[transition-state theory on ωB97M-V//r2SCAN+rVV10 with a CCSD(T) cluster correction] α-cristobalite SiO2(101) with 4.9 single Si-OH groups per nm², reaction O-V(NEtMe)3* → O-V(NEtMe)(NMeCHMe)* + HNEtMe (hydrogen transfer between ligands; following O-H* + V(NEtMe)4 → O-V(NEtMe)3* + HNEtMe; the grafted V is bonded to one O of the surface), 1.63 nm² simulation cell (remark: not checked against measurements): base-10 logarithm of the barrier-crossing rate constant in s⁻¹ at 100 °C = -9.8, base-10 logarithm of the barrier-crossing rate constant in s⁻¹ at 200 °C = -5.0, base-10 logarithm of the barrier-crossing rate constant in s⁻¹ at 300 °C = -2.0, base-10 logarithm of the barrier-crossing rate constant in s⁻¹ at 400 °C = 0.2